formula & space group & case & method & result \\
\hline
Ga$_{2}$Pb & Fd$\bar{3}$m, cubic & lattice parameters set to Au$_{2}$Pb values & PBE+rVV10L & electronic DOS in a window of about ±0.2 eV centered on the Fermi energy 0.434 states/eV per atom \\
GaAlAsSb & R3m, rhombohedral & - & DFT (PBEsol) & electron band mass 0.07 mₑ \\